First-principles data

According to HSEsol, the (3 1 1) surface of L12 AgPt3 (5.9 Å film) (remark: doubtful: it includes the strain energy of another functional's geometry) has a specific surface energy of 1.98 J m-2.